r2SCAN gives YSH (P-6m2, hexagonal) (+1.6% (11-20) biaxial strain, out-of-plane dimension fixed) an energy difference ΔE with respect to the unstrained lattice of 5.364 meV/atom and a ⟨σ∥⟩ (tension positive) of 3.591 GPa.